Ca₂Cu₃ (Immm)
functional: r2SCAN+rVV10
ΔEf: -0.08 eV atom⁻¹

Zr3IrCoNiAl3 (P-6)
functional: HSE06
remark: doubtful: it relaxed to a cell whose proportions differ from the given one's by over 8%
mean density of states in a window of roughly ±0.2 eV centred on EF: 0.212 states/eV per atom

CsLi₂F₃ (I4/mmm)
functional: r2SCAN
calculated smallest direct gap: 8.416 eV

Sn4GeSe5 (I4)
functional: PBEsol
bulk modulus: 50 GPa

Sr₂FeH₆ (Fm3̄m)
functional: PBEsol
Voigt–Reuss–Hill shear modulus: 35.16 GPa
Hill Young's modulus EH: 86.82 GPa
elastic stiffness coefficient c11: 113.8 GPa
elastic stiffness coefficient c12: 24.94 GPa
elastic stiffness coefficient c44: 30.04 GPa

Zr₃NiN (Cmcm)
functional: r2SCAN
remark: without LO-TO splitting
highest optical phonon frequency at Γ: 488 1/cm

Pt4SSe7 (P3m1)
functional: rVV10
bulk modulus: 54 GPa

La₄O₂TeS₃ (Cm)
functional: r2SCAN+D3(BJ)
me*: 0.52 m₀

TiV₂CN₂ (P3̄m1)
functional: HSE06
lowest zone-centre optic mode frequency (negative when imaginary): 164.8 1/cm

Ga₅PAs₂Sb₂ (Imm2)
functional: HSE06
remark: without LO-TO splitting
highest optical phonon frequency at Γ: 341 1/cm

NaCu₂VSe₄ (P4̄2m), at the lattice parameters of AgCu₂VSe₄
functional: HISS+SOC
calculated smallest direct gap: 2.405 eV

Fe₂NiSi (Imm2)
functional: PBEsol
mean density of states in a window of roughly ±0.4 eV centred on EF: 0.862 states/eV per atom
spin polarization near the Fermi level: -40.67 %
highest Γ-point phonon frequency of the simulation cell: 340.4 1/cm
highest spin moment of any atom: 2.504 Bohr magnetons

Sr₂Ca₂Zn₂Bi₃As (Cm)
functional: r2SCAN
density: 6.082 g cm⁻³
mean nearest-neighbour (NN) spacing: 2.921 angstrom
a-axis length: 17.89 angstrom
unit-cell parameter b: 4.585 angstrom
c-axis length: 7.243 angstrom
cell angle beta (conventional cell): 90.36 °

PoGa2Te4 (I4/m)
functional: TASK
me*: 0.24 m₀

antimony selenide bromide (P2₁/m)
functional: rVV10
ΔEf: -0.56 eV atom⁻¹

AcLaTl₂SeS₃ (Pm)
functional: r2SCAN
ΔEf: -1.73 eV atom⁻¹